NaBiSTe (Pmm2)
functional: DFT-r2SCAN
remark: doubtful: it includes the strain energy of another functional's geometry
ΔHf: -0.61 eV atom⁻¹

NaLiO8Cl2 (Amm2), -2.4% (100) biaxial strain
functional: HSE03
calculated electronic band gap: 7.16 eV

TaMoSe2Te2 (P3m1), +1.6% (0001) biaxial strain
functional: rev-vdW-DF2
lattice strain perpendicular to the (0001) planes: -0.694 %

Mo2WS9 (P-3m1)
functional: DFT-r2SCAN
calculated electronic band gap: 0.00 eV

WReSe4, 2D form
functional: optB88-vdW
WF: 4.48 eV

3R-NbS2 (R3m)
functional: GFN1-xTB (tight binding)
V/N: 15.9 Å^3/atom

GeF2 (Pnma), +0.75% (001) biaxial strain
functional: PBE0@PBE
calculated direct band gap: 6.316 eV

ordered In0.4Ga0.6As (R3m), +2% biaxial strain parallel to (0001), zero out-of-plane strain
functional: DFT-PBE
strain energy: 7.874 meV per atom
half-trace of the in-plane stress tensor (compression negative): 2.394 GPa

LiScCoH5 (P4/nmm), +3% biaxial strain parallel to (001), zero out-of-plane strain
functional: DFT-PBE
average distance from each atom to its closest neighbor: 1.738 angstrom
shortest bond length from Co to its first coordination sphere: 1.559 angstrom
longest center-to-vertex distance in the Co coordination polyhedron: 1.581 angstrom

AlGa5Se6, 2D form, biaxially strained in plane by -0.75%
functional: PET-MAD-S 1.6+D3(BJ) (machine-learned potential)
remark: without LO-TO splitting
top zone-centre optical mode: 392 cm^-1

TeMoO6, 2D form
functional: DFT-PBE
average DOS within approximately ±0.2 eV of the Fermi level: 0.129 states/eV per atom

AsTaO4 (Pnna)
functional: DFT-r2SCAN
remark: doubtful
electron effective mass m*: 0.86 m_0